Calculations on NiAl (CsCl prototype), Σ3 (111)[1-10] symmetric tilt grain boundary, Ta on Al site (Al substitutional site, 1.8 Å off the boundary plane, 1 solute/0.57 nm²) with DFT-r2SCAN (remark: not checked against measurements) yield an E_seg relative to a substitutional site in bulk NiAl (negative if bound) of -0.52 eV.